We ran DFT (r2SCAN) on MoAg₃ (space group Pmmm) and found that its average DOS within approximately ±0.2 eV of the Fermi level is 0.638 states/eV per atom, its direction-averaged Drude plasma frequency is 4.634 eV and its orientation-averaged ρλ product is 14.30 10⁻¹⁶ Ω m².
When SrIrZn₂ (space group R3m) is calculated with hybrid DFT (HSE06), the average DOS within approximately ±0.2 eV of the Fermi level is 0.377 states/eV per atom and the average electron speed at the Fermi level is 5.462 10⁵ m/s.